| compound | functional | remark | result |
|---|---|---|---|
| In adatom at a close-packed Ir(100) step | RPBE | the same calculation in r2SCAN+rVV10 missed its lab check on barriers | upper-terrace diffusion barrier (hopping) 0.431 eV; diffusion barrier for hopping along the lower step edge 0.359 eV; downhill hopping barrier across the step, from the upper edge 0.619 eV; ESB for a descending hop (descent transition state relative to terrace transition state) 0.217 eV |
| individual Ti adatom at the Ru(0001) B-step with triangular microfacets | DFT (PBEsol) | the same calculation in r2SCAN+rVV10 missed its lab check on barriers | upper-terrace diffusion barrier (hopping) 0.383 eV; diffusion barrier for hopping along the lower step edge 0.205 eV; downhill hopping barrier across the step, from the upper edge 0.839 eV; ESB for a descending hop (descent transition state relative to terrace transition state) 0.646 eV; step-edge exchange barrier for downward transport, referenced to the adatom at the upper edge 0.676 eV; ΔEES for the exchange mechanism, ETS(descent) − ETS(terrace) 0.483 eV |
| a single Sn adatom at a close-packed step of Nb(110) | DFT (PBEsol) | the same calculation in r2SCAN+rVV10 missed its lab check on barriers | upper-terrace diffusion barrier (hopping) 0.240 eV; diffusion barrier for hopping along the lower step edge 0.410 eV; downhill hopping barrier across the step, from the upper edge 0.944 eV; ESB for a descending hop (descent transition state relative to terrace transition state) 0.663 eV; step-edge exchange barrier for downward transport, referenced to the adatom at the upper edge 0.528 eV; ΔEES for the exchange mechanism, ETS(descent) − ETS(terrace) 0.247 eV |
| lone Mo adatom at a square-microfaceted A step on Au(111) | r2SCAN+rVV10 | this method missed its lab check on barriers; the adatom is metastable, as it's lower once it enters or rearranges the surface | upper-terrace diffusion barrier (hopping) 0.075 eV; diffusion barrier for hopping along the lower step edge 0.480 eV; downhill hopping barrier across the step, from the upper edge 0.388 eV; ESB for a descending hop (descent transition state relative to terrace transition state) 0.326 eV; step-edge exchange barrier for downward transport, referenced to the adatom at the upper edge 0.027 eV; ΔEES for the exchange mechanism, ETS(descent) − ETS(terrace) -0.035 eV |
| lone Cu adatom at a square-microfaceted A step on Zr(0001) | DFT (PBEsol) | the same calculation in r2SCAN+rVV10 missed its lab check on barriers | upper-terrace diffusion barrier (hopping) 0.095 eV; diffusion barrier for hopping along the lower step edge 0.403 eV; downhill hopping barrier across the step, from the upper edge 0.690 eV; ESB for a descending hop (descent transition state relative to terrace transition state) 0.718 eV; step-edge exchange barrier for downward transport, referenced to the adatom at the upper edge 0.209 eV; ΔEES for the exchange mechanism, ETS(descent) − ETS(terrace) 0.237 eV |
| a single Cu adatom at a B step (with a triangular microfacet) of Ti(0001) | r2SCAN+rVV10 | this method missed its lab check on barriers | upper-terrace diffusion barrier (hopping) 0.098 eV; diffusion barrier for hopping along the lower step edge 0.318 eV; downhill hopping barrier across the step, from the upper edge 0.782 eV; ESB for a descending hop (descent transition state relative to terrace transition state) 0.627 eV; step-edge exchange barrier for downward transport, referenced to the adatom at the upper edge 0.267 eV; ΔEES for the exchange mechanism, ETS(descent) − ETS(terrace) 0.112 eV |
| Al adatom at a close-packed Ni(100) step | r2SCAN+rVV10 | this method missed its lab check on barriers | upper-terrace diffusion barrier (hopping) 0.699 eV; diffusion barrier for hopping along the lower step edge 0.484 eV; downhill hopping barrier across the step, from the upper edge 0.993 eV; ESB for a descending hop (descent transition state relative to terrace transition state) 0.536 eV; step-edge exchange barrier for downward transport, referenced to the adatom at the upper edge 0.797 eV; ΔEES for the exchange mechanism, ETS(descent) − ETS(terrace) 0.340 eV |
| individual Rh adatom at the Hf(0001) B-step with triangular microfacets | RPBE | the same calculation in r2SCAN+rVV10 missed its lab check on barriers | upper-terrace diffusion barrier (hopping) 0.283 eV; ESB for a descending hop (descent transition state relative to terrace transition state) 1.188 eV; ΔEES for the exchange mechanism, ETS(descent) − ETS(terrace) 0.325 eV |